compound  space group  case  method  remark  ²⁹Si principal hyperfine coupling constant (smallest in magnitude) [MHz]  intermediate-magnitude principal value of the ²⁹Si hyperfine tensor [MHz]  largest-magnitude principal component of A(²⁹Si) [MHz]
diamond cubic Si  Fd-3m  Al on Si's site next to Au on Si's site, charge +1, spin 1/2, about Cs symmetry, nucleus: Si with 4 Si at 2.35 to 2.36 Å, 3.74 Å from the atom with the most spin, mean of 2 alike  HSE06 hybrid DFT  the isotropic part lacks core polarization  -7.91  -8.40  -21.4
4H-SiC  P63mc  interstitial Ta, 4H polytype, charge 0, spin 1/2, about C3v symmetry, nucleus: Si with 4 C at 1.78 to 2.01 Å and 1 Ta at 2.25 Å, 2.25 Å from the atom with the most spin, mean of 3 alike  HSE06 hybrid DFT  the isotropic part lacks core polarization  7.00  11.6  13.0